First-principles data

PBEsol gives wurtzite Ga0.75Sc0.25N containing 2.08 at.% indium relative to total cations (zero pressure, single Ga35Sc12InN48 SQS realization, uniform (no nucleation or domain walls) switching through the layered hexagonal structure) (remark: the same calculation in r2SCAN+rVV10 missed its lab check; real films switch at far lower fields) an intrinsic coercive field from the path's steepest slope (forward) of 23.6 MV/cm and an intrinsic coercive field from the path's steepest slope (backward) of 23.5 MV/cm.
LDA gives wurtzite GaN in which Zn replaces 4.17% of the cations and O replaces 4.17% of the anions (zero pressure, single Ga46Zn2N46O2 SQS realization, uniform (no nucleation or domain walls) switching through the layered hexagonal structure) (remark: the same calculation in r2SCAN+rVV10 missed its lab check; real films switch at far lower fields) an intrinsic coercive field from the path's steepest slope (forward) of 40.0 MV/cm and an intrinsic coercive field from the path's steepest slope (backward) of 40.0 MV/cm.
r2SCAN gives polar orthorhombic HfO2 (space group Pca2₁) ((011) orientation, -1% biaxial strain, uniform P reversal, +P → tetragonal → -P) (remark: the same calculation in r2SCAN+rVV10 missed its lab check; real films switch at far lower fields) an intrinsic coercive field from the path's steepest slope (forward) of 21.2 MV/cm and an intrinsic coercive field from the path's steepest slope (backward) of 21.5 MV/cm.
LDA predicts that polar orthorhombic (Pca21) HfO2 with Y on 6.25% of the cation sites, Ce on 3.12% of the cation sites and compensating vacancies on 1.56% of the O sites (stress-free, one quasi-random Hf29Y2CeO63 cell, uniform polarization reversal through the tetragonal structure) (remark: the same calculation in r2SCAN+rVV10 missed its lab check; real films switch at far lower fields) has an intrinsic coercive field from the path's steepest slope (forward) of 13.0 MV/cm and an intrinsic coercive field from the path's steepest slope (backward) of 9.9 MV/cm.
PBEsol gives wurtzite AlN with Er on 8.33% of the cation sites (stress-free, one quasi-random Al44Er4N48 cell, uniform polarization reversal through the layered hexagonal structure) (remark: the same calculation in r2SCAN+rVV10 missed its lab check; real films switch at far lower fields) an intrinsic coercive field from the path's steepest slope (forward) of 24.4 MV/cm and an intrinsic coercive field from the path's steepest slope (backward) of 24.4 MV/cm.
r2SCAN gives AlN (wurtzite), Zr content 6.25% of cation sites, compensating cation vacancies 2.08% of cation sites (zero pressure, single Al44Zr3N48 SQS realization, uniform (no nucleation or domain walls) switching through the layered hexagonal structure) (remark: the same calculation in r2SCAN+rVV10 missed its lab check; real films switch at far lower fields) an intrinsic coercive field from the path's steepest slope (forward) of 24.6 MV/cm and an intrinsic coercive field from the path's steepest slope (backward) of 24.7 MV/cm.
r2SCAN+rVV10 gives Ti-substituted Pca2₁ ZrO2, 6.25% of cation sites ((001) film, +2% biaxial strain, Zr30Ti2O64 SQS cell, homogeneous polarization switching via Pbcm with O crossing the cation planes) (remark: this method missed its lab check; real films switch at far lower fields) an intrinsic coercive field from the path's steepest slope (forward) of 13.2 MV/cm and an intrinsic coercive field from the path's steepest slope (backward) of 13.2 MV/cm.
LDA predicts that polar orthorhombic (Pca21) ZrO2 ((111) film at 0% biaxial strain, uniform polarization reversal with the polar and spacer layers swapping roles) (remark: the same calculation in r2SCAN+rVV10 missed its lab check; real films switch at far lower fields) has an intrinsic coercive field from the path's steepest slope (forward) of 11.1 MV/cm and an intrinsic coercive field from the path's steepest slope (backward) of 11.1 MV/cm.
PBEsol predicts that Ge-substituted Pca2₁ Hf0.5Zr0.5O2, 6.25% of cation sites ((001) film, -3% biaxial strain, Hf15Zr15Ge2O64 SQS cell, homogeneous polarization switching via Pbcm with O crossing the cation planes) (remark: the same calculation in r2SCAN+rVV10 missed its lab check; real films switch at far lower fields) has an intrinsic coercive field from the path's steepest slope (forward) of 12.5 MV/cm and an intrinsic coercive field from the path's steepest slope (backward) of 12.7 MV/cm.
r2SCAN gives Mg-doped polar orthorhombic Hf0.5Zr0.5O2 (Pca2₁) with Mg on 3.12% of cation sites and charge-compensating vacancies on 1.56% of O sites (Zr16Hf15MgO63 SQS (one configuration), (111) film strained biaxially by -1%, collective polarization reversal, o-t-o path) (remark: the same calculation in r2SCAN+rVV10 missed its lab check; real films switch at far lower fields) an intrinsic coercive field from the path's steepest slope (forward) of 10.9 MV/cm and an intrinsic coercive field from the path's steepest slope (backward) of 10.0 MV/cm.
LDA predicts that polar orthorhombic (space group No. 29) ZrO2 co-substituted with La (3.12% of cation sites) and Ga (3.12% of cation sites) plus compensating O-site vacancies (1.56% of O sites) (stress-free, one Zr30LaGaO63 SQS, homogeneous ferroelectric reversal along the tetragonal-mediated path) (remark: the same calculation in r2SCAN+rVV10 missed its lab check; real films switch at far lower fields) has an intrinsic coercive field from the path's steepest slope (forward) of 9.3 MV/cm and an intrinsic coercive field from the path's steepest slope (backward) of 8.6 MV/cm.
LDA predicts that Pca2₁ HfO2 with 3.12% Nb on cation sites and 1.56% N on anion sites (stress-free, one Hf31NbO63N SQS, homogeneous ferroelectric reversal along the tetragonal-mediated path) (remark: the same calculation in r2SCAN+rVV10 missed its lab check; real films switch at far lower fields) has an intrinsic coercive field from the path's steepest slope (forward) of 18.4 MV/cm and an intrinsic coercive field from the path's steepest slope (backward) of 18.9 MV/cm.
PBEsol predicts that wurtzite AlN containing 8.33 at.% indium relative to total cations (ε = +2% (biaxial), (0001) film, Al44In4N48 SQS supercell, collective wurtzite-to-wurtzite inversion via the layered-hexagonal geometry) (remark: the same calculation in r2SCAN+rVV10 missed its lab check; real films switch at far lower fields) has an intrinsic coercive field from the path's steepest slope (forward) of 28.3 MV/cm and an intrinsic coercive field from the path's steepest slope (backward) of 28.3 MV/cm.
LDA gives w-GaN with Mg at 6.25% of the metal sites and charge-balancing vacancies at 2.08% of the N sites (zero pressure, single Ga45Mg3N47 SQS realization, uniform (no nucleation or domain walls) switching through the layered hexagonal structure) (remark: the same calculation in r2SCAN+rVV10 missed its lab check; real films switch at far lower fields) an intrinsic coercive field from the path's steepest slope (forward) of 40.9 MV/cm and an intrinsic coercive field from the path's steepest slope (backward) of 42.3 MV/cm.
r2SCAN gives La-doped, O-deficient Pca2_1 ZrO2 with La on 6.25% of cation sites and O vacancies on 1.56% (charge-compensating) plus 1.56% (uncompensated) of the O sites (stress-free, one SQS (Zr30La2O62), homogeneous switching, polar layers become spacers and spacers become polar) (remark: the same calculation in r2SCAN+rVV10 missed its lab check; real films switch at far lower fields) an intrinsic coercive field from the path's steepest slope (forward) of 6.5 MV/cm and an intrinsic coercive field from the path's steepest slope (backward) of 3.6 MV/cm.
r2SCAN predicts that Sn-substituted Pca2₁ ZrO2, 18.8% of cation sites (stress-free, one Zr26Sn6O64 SQS, homogeneous ferroelectric reversal along the tetragonal-mediated path) (remark: the same calculation in r2SCAN+rVV10 missed its lab check; real films switch at far lower fields) has an intrinsic coercive field from the path's steepest slope (forward) of 11.3 MV/cm and an intrinsic coercive field from the path's steepest slope (backward) of 12.2 MV/cm.
LDA predicts that polar orthorhombic ZrO2 (No. 29) with La on 6.25% of cation sites, filling adjacent cation planes perpendicular to the b axis one after another, and compensating vacancies on 1.56% of O sites (free of stress, Zr30La2O63 per cell, coherent 180° polarization switching through the tetragonal (t) phase) (remark: the same calculation in r2SCAN+rVV10 missed its lab check; real films switch at far lower fields) has an intrinsic coercive field from the path's steepest slope (forward) of 15.0 MV/cm and an intrinsic coercive field from the path's steepest slope (backward) of 11.6 MV/cm.
LDA predicts that wurtzite Al0.75Sc0.25N containing 16.7 at.% gadolinium relative to total cations (zero pressure, single Al28Sc12Gd8N48 SQS realization, uniform (no nucleation or domain walls) switching through the layered hexagonal structure) (remark: the same calculation in r2SCAN+rVV10 missed its lab check; real films switch at far lower fields) has an intrinsic coercive field from the path's steepest slope (forward) of 12.1 MV/cm and an intrinsic coercive field from the path's steepest slope (backward) of 13.8 MV/cm.
r2SCAN+rVV10 predicts that wurtzite AlN containing 16.7 at.% lutetium relative to total cations (ε = +2% (biaxial), (0001) film, Al40Lu8N48 SQS supercell, collective wurtzite-to-wurtzite inversion via the layered-hexagonal geometry) (remark: this method missed its lab check; real films switch at far lower fields) has an intrinsic coercive field from the path's steepest slope (forward) of 24.8 MV/cm and an intrinsic coercive field from the path's steepest slope (backward) of 24.7 MV/cm.
r2SCAN+rVV10 predicts that Pca2₁ ZrO2 with 3.12% Sc on cation sites and 1.56% F on anion sites (stress-free, one SQS (Zr31ScO63F), homogeneous switching, polar layers become spacers and spacers become polar) (remark: this method missed its lab check; another path to the same state is lower; real films switch at far lower fields) has an intrinsic coercive field from the path's steepest slope (forward) of 17.7 MV/cm and an intrinsic coercive field from the path's steepest slope (backward) of 14.4 MV/cm.
PBEsol gives wurtzite AlN with Hf on 6.25% of the cation sites and compensating vacancies on 2.08% of the cation sites (stress-free, one quasi-random Al44Hf3N48 cell, uniform polarization reversal through the layered hexagonal structure) (remark: the same calculation in r2SCAN+rVV10 missed its lab check; real films switch at far lower fields) an intrinsic coercive field from the path's steepest slope (forward) of 20.0 MV/cm and an intrinsic coercive field from the path's steepest slope (backward) of 20.0 MV/cm.
r2SCAN+rVV10 predicts that wurtzite AlN containing 25 at.% gadolinium relative to total cations (zero pressure, single Al36Gd12N48 SQS realization, uniform (no nucleation or domain walls) switching through the layered hexagonal structure) (remark: this method missed its lab check; real films switch at far lower fields) has an intrinsic coercive field from the path's steepest slope (forward) of 30.5 MV/cm and an intrinsic coercive field from the path's steepest slope (backward) of 27.7 MV/cm.
PBEsol gives wurtzite GaN containing 8.33 at.% gadolinium relative to total cations (ε = -1% (biaxial), (0001) film, Ga44Gd4N48 SQS supercell, collective wurtzite-to-wurtzite inversion via the layered-hexagonal geometry) (remark: the same calculation in r2SCAN+rVV10 missed its lab check; real films switch at far lower fields) an intrinsic coercive field from the path's steepest slope (forward) of 42.9 MV/cm and an intrinsic coercive field from the path's steepest slope (backward) of 42.8 MV/cm.
r2SCAN+rVV10 gives wurtzite ZnO containing 4.17 at.% calcium relative to total cations (zero pressure, single Zn46Ca2O48 SQS realization, uniform (no nucleation or domain walls) switching through the layered hexagonal structure) (remark: this method missed its lab check; real films switch at far lower fields) an intrinsic coercive field from the path's steepest slope (forward) of 16.8 MV/cm and an intrinsic coercive field from the path's steepest slope (backward) of 16.8 MV/cm.